2H Cu3Al martensite was studied in LDA, where its near-Fermi-level density of states (DOS, window half-width ≈ 0.4 eV) equals 0.314 states/eV per atom.
Within AM05, tetragonal Hf2CN [P4/mmm] is found to have a near-Fermi-level density of states (DOS, window half-width ≈ 0.4 eV) of 0.219 states/eV per atom.
Within PBEsol, Nb2CN [Imm2] is found to have a near-Fermi-level density of states (DOS, window half-width ≈ 0.4 eV) of 0.493 states/eV per atom.
Within PBEsol, a neutral Ge vacancy (site 1 of 6) in SnSiGe2 [Pm] (24-atom cell) is found to have a near-Fermi-level density of states (DOS, window half-width ≈ 0.4 eV) of 0.176 states/eV per atom.
Within PBE, a Cl-on-N substitution in rhombohedral MoW2N3 [R32] (sublattice concentration 1/12) is found to have a near-Fermi-level density of states (DOS, window half-width ≈ 0.4 eV) of 0.509 states/eV per atom.
Within WC, ZrPtSiGe [Pmm2] is found to have a near-Fermi-level density of states (DOS, window half-width ≈ 0.4 eV) of 0.494 states/eV per atom.
Within r2SCAN, monoclinic MnV3Al2B4 [Cm] is found to have a near-Fermi-level density of states (DOS, window half-width ≈ 0.4 eV) of 0.666 states/eV per atom and a Mn2AlB2–V2AlB2 mixing energy (Cmmm endmembers as reference) of 22.66 meV atom⁻¹.
P substituting for S in Ti2SeS [Pmm2] (under +1.2% of biaxial strain in the (010) plane ({11-20} on the underlying hexagonal axes), 1 in 8) was studied in PBE, where its near-Fermi-level density of states (DOS, window half-width ≈ 0.4 eV) equals 0.374 states/eV per atom.
A neutral vacancy on the Ti sublattice in rhombohedral TiZrCN [R3m] (simulation box of 28 atoms) was studied in PBEsol, where its near-Fermi-level density of states (DOS, window half-width ≈ 0.4 eV) equals 0.213 states/eV per atom.
Within LDA, a neutral Te-on-Zn antisite in rhombohedral ZnGe2SiTe2 [R3m] (simulation box of 24 atoms) is found to have a near-Fermi-level density of states (DOS, window half-width ≈ 0.4 eV) of 0.230 states/eV per atom.
A La-on-Th substitution in alpha-ThSi2 (x_La = 25%) was studied in r2SCAN, where its near-Fermi-level density of states (DOS, window half-width ≈ 0.4 eV) equals 0.593 states/eV per atom.
L21 LuAu2In was studied in PBE, where its near-Fermi-level density of states (DOS, window half-width ≈ 0.4 eV) equals 0.383 states/eV per atom.